Simulation summary

* Li$_{3}$Y$_{3}$Pd$_{2}$PtSi$_{3}$ [Cc]: LC-ωPBE calculated VBM–CBM gap 4.75 eV